Computed values

compound  symmetry  theory  superconducting temperature by anisotropic Eliashberg theory in r2SCAN [K]
TaW  Fd-3m, #227  anisotropic Eliashberg theory in r2SCAN  0.3
YPdGa  Pnma, #62  anisotropic Eliashberg theory in r2SCAN  0.9
CsPb12  I4/mmm  anisotropic Eliashberg theory in r2SCAN  5.2
Hf5ZrC4  C2/m  anisotropic Eliashberg theory in r2SCAN  13.1